DFT results

Within PET-OMAD-S (machine-learned potential), Ta4Nb4Mo (space group I4/mmm) is found to have a polycrystalline shear modulus in the Voigt-Reuss-Hill approximation of 33.10 GPa, a Young's modulus (Voigt–Reuss–Hill average) of 93.18 GPa, a C11 of 227.6 GPa, a C12 of 137.7 GPa, a C13 of 137.5 GPa and a C33 of 231.5 GPa.
Within EAM (force field), Co3Ag (space group P-6m2) is found to have a polycrystalline shear modulus in the Voigt-Reuss-Hill approximation of 51.39 GPa, a Young's modulus (Voigt–Reuss–Hill average) of 138.8 GPa, a C11 of 224.0 GPa, a C12 of 133.2 GPa, a C13 of 105.1 GPa and a C33 of 257.7 GPa.
Within SevenNet-l3i5+D3(BJ) (machine-learned potential), Ti3Pt2NiSi3 (space group Imm2) is found to have a polycrystalline shear modulus in the Voigt-Reuss-Hill approximation of 50.08 GPa, a Young's modulus (Voigt–Reuss–Hill average) of 137.5 GPa, a νH of 0.373, a polycrystalline P-wave velocity of 5.564 km s⁻¹, a shear sound speed (polycrystalline) of 2.503 km s⁻¹ and a Debye temperature from elastic constants of 336.2 K.
Within MACE-MPA-0 (machine-learned potential), Ti3NiAgAl (space group I4/mmm) is found to have a polycrystalline shear modulus in the Voigt-Reuss-Hill approximation of 41.14 GPa, a Young's modulus (Voigt–Reuss–Hill average) of 111.5 GPa, an ω_max(Γ) of the simulation cell of 315.7 cm⁻¹, a mixing energy relative to Ti3Ni2Al and Ti3Ag2Al in the P4/mmm structure of 47.93 meV/atom, a νH of 0.355 and a polycrystalline P-wave velocity of 5.532 km s⁻¹.
Mo2S2SeTe (space group R3m) was studied in rVV10, where its polycrystalline shear modulus in the Voigt-Reuss-Hill approximation equals 31.36 GPa, its Young's modulus (Voigt–Reuss–Hill average) equals 78.51 GPa, its C11 equals 169.2 GPa and its C12 equals 44.35 GPa.
MgHg2STe2 (space group P1) was studied in r2SCAN, where its polycrystalline shear modulus in the Voigt-Reuss-Hill approximation equals 14.33 GPa, its Young's modulus (Voigt–Reuss–Hill average) equals 38.72 GPa, its νH equals 0.351, its polycrystalline P-wave velocity equals 3.147 km s⁻¹, its shear sound speed (polycrystalline) equals 1.508 km s⁻¹ and its Debye temperature from elastic constants equals 160.2 K.
Mo2V3Co (space group R-3m) was studied in PET-OMat-S (machine-learned potential), where its polycrystalline shear modulus in the Voigt-Reuss-Hill approximation equals 55.44 GPa, its Young's modulus (Voigt–Reuss–Hill average) equals 152.6 GPa, its C11 equals 284.6 GPa, its C12 equals 154.2 GPa, its C13 equals 164.7 GPa and its C33 equals 312.2 GPa.
SiBi4Te7 (space group P-3m1) was studied in GFN1-xTB (tight binding), where its polycrystalline shear modulus in the Voigt-Reuss-Hill approximation equals 11.86 GPa, its Young's modulus (Voigt–Reuss–Hill average) equals 33.52 GPa, its C11 equals 76.86 GPa, its C12 equals 52.95 GPa, its C13 equals 60.40 GPa and its C33 equals 83.55 GPa.
ScAl3Te6 (space group R3) was studied in SevenNet-l3i5 (machine-learned potential), where its polycrystalline shear modulus in the Voigt-Reuss-Hill approximation equals 15.47 GPa, its Young's modulus (Voigt–Reuss–Hill average) equals 40.44 GPa, its ω_max(Γ) of the simulation cell equals 270.1 cm⁻¹, its mixing energy relative to Sc2Te3 and Al2Te3 in the R-3 structure equals 19.59 meV/atom, its νH equals 0.307 and its polycrystalline P-wave velocity equals 3.242 km s⁻¹.
K2PdH6 (space group Fm-3m) was studied in r2SCAN, where its polycrystalline shear modulus in the Voigt-Reuss-Hill approximation equals 9.69 GPa, its Young's modulus (Voigt–Reuss–Hill average) equals 24.48 GPa, its C11 equals 29.55 GPa, its C12 equals 11.04 GPa, its C44 equals 9.99 GPa and its νH equals 0.263.
Within SevenNet-l3i5 (machine-learned potential), zinc-blende BeSe (space group F-43m) is found to have a polycrystalline shear modulus in the Voigt-Reuss-Hill approximation of 42.43 GPa, a Young's modulus (Voigt–Reuss–Hill average) of 108.0 GPa, a C11 of 117.6 GPa, a C12 of 60.36 GPa, a C44 of 55.22 GPa and a νH of 0.273.
Within SevenNet-l3i5 (machine-learned potential), ordered CsAg2Br0.5Cl2.5 (space group Amm2) is found to have a polycrystalline shear modulus in the Voigt-Reuss-Hill approximation of 4.14 GPa, a Young's modulus (Voigt–Reuss–Hill average) of 10.68 GPa, an ω_max(Γ) of the simulation cell of 221.4 cm⁻¹, a mixing energy relative to CsAg2Br3 and CsAg2Cl3 in the Cmcm structure of -1.966 meV/atom, a νH of 0.290 and a polycrystalline P-wave velocity of 1.902 km s⁻¹.
Within PET-MAD-S 1.6 (machine-learned potential), V4Ru4Ir5 (space group I4/m) is found to have a polycrystalline shear modulus in the Voigt-Reuss-Hill approximation of 124.8 GPa, a Young's modulus (Voigt–Reuss–Hill average) of 324.0 GPa, a C11 of 399.2 GPa, a C12 of 189.3 GPa, a C13 of 213.8 GPa and a C33 of 377.8 GPa.
Within PET-MAD-S 1.6 (machine-learned potential), ordered Ba2Sn0.25Ge0.75P2 (space group P1) is found to have a polycrystalline shear modulus in the Voigt-Reuss-Hill approximation of 22.11 GPa, a Young's modulus (Voigt–Reuss–Hill average) of 55.63 GPa, an ω_max(Γ) of the simulation cell of 361.3 cm⁻¹, a mixing energy relative to Ba2GeP2 and Ba2SnP2 in the P21/c structure of 4.814 meV/atom, a νH of 0.258 and a polycrystalline P-wave velocity of 3.840 km s⁻¹.
ordered Zn0.5Cd0.5SnSb2 (space group I-4) was studied in PET-MAD-S 1.6 (machine-learned potential), where its polycrystalline shear modulus in the Voigt-Reuss-Hill approximation equals 20.67 GPa, its Young's modulus (Voigt–Reuss–Hill average) equals 53.33 GPa, its ω_max(Γ) of the simulation cell equals 190.8 cm⁻¹, its mixing energy relative to ZnSnSb2 and CdSnSb2 in the I-42d structure equals 5.332 meV/atom, its νH equals 0.290 and its polycrystalline P-wave velocity equals 3.518 km s⁻¹.
Within PET-OMat-S (machine-learned potential), Hf3Zr3CoIn2 (space group P-62m) is found to have a polycrystalline shear modulus in the Voigt-Reuss-Hill approximation of 48.61 GPa, a Young's modulus (Voigt–Reuss–Hill average) of 125.3 GPa, a C11 of 160.7 GPa, a C12 of 78.06 GPa, a C13 of 65.15 GPa and a C33 of 156.1 GPa.
Within PET-OMat-S (machine-learned potential), Sc3Rh (space group Pnma) is found to have a polycrystalline shear modulus in the Voigt-Reuss-Hill approximation of 23.27 GPa, a Young's modulus (Voigt–Reuss–Hill average) of 62.94 GPa, a νH of 0.352, a polycrystalline P-wave velocity of 4.724 km s⁻¹, a shear sound speed (polycrystalline) of 2.254 km s⁻¹ and a Debye temperature from elastic constants of 271.2 K.
Within rigid-ion Morse (force field), BaMgO2 (space group P3121) is found to have a polycrystalline shear modulus in the Voigt-Reuss-Hill approximation of 25.65 GPa, a Young's modulus (Voigt–Reuss–Hill average) of 68.50 GPa, a C11 of 106.3 GPa, a C12 of 59.23 GPa, a C13 of 52.78 GPa and a C33 of 87.35 GPa.
AgCu4Al3 (space group P3m1) was studied in SevenNet-0 (machine-learned potential), where its polycrystalline shear modulus in the Voigt-Reuss-Hill approximation equals 32.41 GPa, its Young's modulus (Voigt–Reuss–Hill average) equals 88.52 GPa, its C11 equals 140.5 GPa, its C12 equals 87.58 GPa, its C13 equals 86.53 GPa and its C33 equals 194.6 GPa.
Within SevenNet-0+D3(BJ) (machine-learned potential), ordered Cd0.5Hg0.5Se (space group Cm) is found to have a polycrystalline shear modulus in the Voigt-Reuss-Hill approximation of 9.75 GPa, a Young's modulus (Voigt–Reuss–Hill average) of 27.44 GPa, a νH of 0.407, a polycrystalline P-wave velocity of 3.048 km s⁻¹, a shear sound speed (polycrystalline) of 1.208 km s⁻¹ and a Debye temperature from elastic constants of 132.2 K.
Hg2Zn2SeTe3 (space group P3m1) was studied in PBEsol, where its polycrystalline shear modulus in the Voigt-Reuss-Hill approximation equals 17.49 GPa, its Young's modulus (Voigt–Reuss–Hill average) equals 46.71 GPa, its C11 equals 70.11 GPa, its C12 equals 37.48 GPa, its C13 equals 30.38 GPa and its C33 equals 89.40 GPa.
FeAg6Cu2 (space group Fmmm) was studied in EAM (force field), where its polycrystalline shear modulus in the Voigt-Reuss-Hill approximation equals 38.41 GPa, its Young's modulus (Voigt–Reuss–Hill average) equals 104.0 GPa, its ω_max(Γ) of the simulation cell equals 199.5 cm⁻¹, its νH equals 0.353, its polycrystalline P-wave velocity equals 4.163 km s⁻¹ and its shear sound speed (polycrystalline) equals 1.982 km s⁻¹.
Within MACE-MPA-0 (machine-learned potential), Ta8Nb5 (space group P-1) is found to have a polycrystalline shear modulus in the Voigt-Reuss-Hill approximation of 27.22 GPa, a Young's modulus (Voigt–Reuss–Hill average) of 77.81 GPa, a νH of 0.429, a polycrystalline P-wave velocity of 4.056 km s⁻¹, a shear sound speed (polycrystalline) of 1.428 km s⁻¹ and a Debye temperature from elastic constants of 183.4 K.
AgAu3O6 (space group P1) was studied in SevenNet-l3i5 (machine-learned potential), where its polycrystalline shear modulus in the Voigt-Reuss-Hill approximation equals 31.60 GPa, its Young's modulus (Voigt–Reuss–Hill average) equals 81.83 GPa, its ω_max(Γ) of the simulation cell equals 575.4 cm⁻¹, its mixing energy relative to Ag2O3 and Au2O3 in the Fdd2 structure equals -19.97 meV/atom, its νH equals 0.295 and its polycrystalline P-wave velocity equals 3.389 km s⁻¹.